{"compound": "ordered Ga0.75Al0.25P", "space_group": "I-42m, tetragonal", "method": "a model fitted to full electron-phonon transport (PBEsol, on bands fitted to HSE06's)", "highest direction-averaged electron power factor (PF), modelled by a fit to full matrix elements [μW/(cm K²)]": 39}
{"compound": "strontium manganese arsenide (SrMn2As2)", "space_group": "I4/mmm, tetragonal", "method": "r2SCAN meta-GGA", "K0 [GPa]": 51}
{"compound": "Zn2Ge3O8", "space_group": "C2/m", "system": "temperature: 300", "method": "r2SCAN meta-GGA", "κL along the highest-κ direction at 300 K (r2SCAN, BTE) [W/mK]": 17.04, "isotopically pure average lattice thermal conductivity at 300 K (r2SCAN, BTE) [W/mK]": 14.26, "relative weight of four-phonon processes in the scattering of heat-conducting phonons at 300 K (r2SCAN Boltzmann transport) [%]": 4.6, "phonon mean free path at 50% cumulative lattice thermal conductivity at 300 K (BTE, r2SCAN) [nm]": 99.2, "κL along a at 300 K (BTE, r2SCAN) [W/mK]": 12.15, "component of the lattice thermal conductivity tensor along b at 300 K (DFT-r2SCAN, BTE) [W/mK]": 13.93}
{"compound": "BaIn intermetallic", "space_group": "Cmcm, orthorhombic", "method": "r2SCAN+rVV10, from the Fermi surface", "mean plasma energy ħω_p [eV]": 0.39}
{"compound": "Sr2GaGeP", "space_group": "P21/m, monoclinic", "method": "phonons at Γ and the response to a field (r2SCAN)", "static relative permittivity supplied to AMSET": 21.8, "ħω_po [meV]": 21}
{"compound": "lanthanum rhodium germanide (LaRh2Ge2)", "space_group": "I4/mmm, tetragonal", "method": "HSE06, intrinsic part, bands filled at 300 K", "spin Hall conductivity σSH from the HSE06 hybrid functional [ħ/e S/cm]": 23, "unconventional spin Hall conductivity (HSE06, spin polarisation along the spin flow) [ħ/e S/cm]": 19}
{"compound": "MgHf4N5", "space_group": "C2/m", "system": "(201) surface", "method": "r2SCAN meta-GGA", "work function [eV]": 2.68}
{"compound": "cadmium beryllium sulfide (CdBe3S4)", "space_group": "R3m, rhombohedral", "method": "HSE06 hybrid DFT", "calculated energy band gap [eV]": 2.92}
{"compound": "Zr5Os", "space_group": "C2/m", "system": "(310) surface", "method": "r2SCAN meta-GGA", "surface energy σ [J/m²]": 1.64}
{"compound": "calcium zinc telluride (Ca3ZnTe4)", "space_group": "P-43m, cubic", "method": "r2SCAN meta-GGA", "electronic contribution to the dielectric constant": 4.72}
{"compound": "lead mercury oxide (PbHg2O4)", "space_group": "C2/m, monoclinic", "system": "temperature: 300", "method": "HSE06 hybrid DFT", "phonon thermal conductivity along c at 300 K from Boltzmann transport calculations with the HSE06 hybrid functional [W/mK]": 4.09}
{"compound": "Cu2MgSiSe2S2", "space_group": "C2, monoclinic", "method": "derived from AMSET without the carriers' screening of phonons (r2SCAN's bands fitted to HSE06's, with spin-orbit coupling), and from the phonons' Boltzmann equation (r2SCAN)", "peak p-type ZT at 600 K with the lattice thermal conductivity scaled from 300 K": 0.386}
{"compound": "MgTi3Co4 intermetallic", "space_group": "R-3m, rhombohedral", "system": "(0001) slab", "method": "r2SCAN meta-GGA", "work function [eV]": 3.77}
{"compound": "SbAs3Te6", "space_group": "Cm, monoclinic", "method": "r2SCAN+D4", "heat of formation [eV/atom]": -0.02}
{"compound": "mercury beryllium telluride (Hg3BeTe4)", "space_group": "I-42m, tetragonal", "method": "r2SCAN+rVV10", "average volume per atom [Å³ per atom]": 31.0}
{"compound": "Sc5Sb4Se", "space_group": "R-3m", "method": "r2SCAN+rVV10", "modulus of rigidity (G) [GPa]": 45, "E [GPa]": 113}